{"compound": "tetragonal MgZrZn", "space_group": "P4/nmm, tetragonal", "system": "+3.6% (001) biaxial strain", "method": "BEEF-vdW", "volume [Å^3/atom]": 20}